Computed values

rutile-type TiO₂ with 1 Sn substituted for Ti per 8 formula units, space group C2/m, zero stress by r²SCAN+rVV10 (remark: not checked against measurements) => average bond length at the Ti sites 1.955 Å, shortest Ti–X bond (X = any bonded atom) 1.901 Å, effective number of neighbours coordinating titanium 5.9, max. Ti displacement from ideal site 0.10 Å, average bond length at the Sn sites 2.042 Å, shortest Sn–X bond (X = any bonded atom) 2.031 Å
anatase-type TiO₂ containing 1 oxygen vacancy and 2 Ti-site Er for every 12 formula units, most stable of the configurations tested, unstressed, P1 space group by r²SCAN+rVV10 (remark: not checked against measurements) => average bond length at the Ti sites 1.923 Å, shortest Ti–X bond (X = any bonded atom) 1.794 Å, effective number of neighbours coordinating titanium 5.4, max. Ti displacement from ideal site 0.39 Å, average bond length at the Er sites 2.186 Å, shortest Er–X bond (X = any bonded atom) 2.104 Å